DFT results

compound & space group & method & bulk modulus [GPa] \\
\hline
cubic double perovskite Sr2AlSbO6 & - & DFT-r2SCAN & 177 \\
Fe9Ti7O24 & P1, #1 & r2SCAN+U & 189 \\
MgCd3Te4 & P-43m & DFT-r2SCAN & 40 \\
Sr2MnSn2O8 & C2/m, #12 & r2SCAN+rVV10 & 121 \\
Li4FeNbW2O12 & P1, #1 & DFT-r2SCAN & 117 \\
La4PdCu3 & Pm, #6 & DFT-r2SCAN & 56 \\
ZrNbCu & P4/nmm & DFT-r2SCAN & 136 \\
K2HgTe2 & Ibam, #72 & r2SCAN+rVV10 & 19 \\